amorphous InGaZnO4 of low density (4.75 g/cm³), O atom (neighbours Ga at 1.94 Å (which has 4 O), Zn at 2.00 Å (4 O), In at 2.17 Å (5 O), In at 2.25 Å (5 O); 1.8 Å from the defect) at an O vacancy (charge +2; the missing O was bonded to 2 In and 1 Ga; nearest metals Ga at 1.7 Å, In at 2.5 Å, In at 2.7 Å, Zn at 3.1 Å and In at 3.4 Å); LAK with a full core hole on r2SCAN geometries (remark: such values missed their lab check; a learned potential made the glass); shift of the onset of the O K-edge absorption (relative to the same atom without the defect): 0.45 eV; shift of the centroid of the O K-edge absorption (relative to the same atom without the defect): 0.24 eV